DFT results

Compound  Space group  Method  Result
orthorhombic KAuO₂  Pmmm, #47  r²SCAN  electron density-of-states effective mass 1.7 m_0; effective density of states for electrons at T = 300 K 5.4e+19 cm^-3; spacing of the two lowest CBs 3.91 eV; mh* 1.9 m_0; hole DOS effective mass 2.0 m_0; NV (300 K) 7e+19 cm^-3
monoclinic Ca₄RhIn  C2/c, #15  r²SCAN  ε″ (interband, 0.5 eV) 58; ε″ (interband, 0.75 eV) 54; ε″ (interband, 1 eV) 38; ε″ (interband, 1.25 eV) 26; ε″ (interband, 1.5 eV) 20; ε″ (interband, 2 eV) 11
orthorhombic TaPd₅  Cmmm, #65  r²SCAN  absorption cross section per particle volume (C_abs/V) for a small sphere immersed in water, 400 to 700 nm 8.8 μm²/μm³; absorption cross section per particle volume (C_abs/V) for a small sphere immersed in water, 700 to 1350 nm 3.1 μm²/μm³
trigonal BaY₂S₃  P3̄m1, #164  r²SCAN  E_form -2.30 eV per atom
tetragonal NiIr₄CuGa₂  P4/mmm, #123  r²SCAN  ε″ (interband, 3 eV) 15; ε″ (interband, 5 eV) 7.0
monoclinic CsRbSnTeS₂  C2/m, #12  r2SCAN+rVV10  46 component of the elastic stiffness tensor in Voigt notation 0.1 GPa
rhombohedral Ca₂CoIr₃  R3̄m, #166  r²SCAN  volume magnetization μ0M 0.20 T; spin polarisation at the Fermi level -7 %
monoclinic Na₃Fe(AsO₄)(BO₃)  P2₁/m, #11  r2SCAN+U  E_form -2.02 eV per atom